First-principles data

- formation of CoH(SiHCl<sub>2</sub>)(CO)<sub>3</sub> from Co(CO)<sub>3</sub> and SiH<sub>2</sub>Cl<sub>2</sub> by gas-phase oxidative addition: ωB97X-D3(BJ) (remark: the bond is only partly broken in the product) Hirshfeld charge on Co in the product -0.05 e
- the gas-phase oxidative addition CoCp(CO) + HI → CoHCpI(CO): ωB97X-D3(BJ) Hirshfeld charge on Co in the product 0.02 e
- the gas-phase oxidative addition Co(CO)3 + Si2H6 → Co(SiH3)2(CO)3: ωB97X-D3(BJ) (remark: the bond is only partly broken in the product) Hirshfeld charge on Co in the product -0.07 e
- formation of CoH(CH<sub>3</sub>)(CO)<sub>2</sub>(NO) from Co(CO)<sub>2</sub>(NO) and CH<sub>4</sub> by gas-phase oxidative addition: ωB97X-D3(BJ) (remark: spin-contaminated; a species has a lower, rearranged form; the path may end in a higher isomer of the product) Hirshfeld charge on Co in the product 0.01 e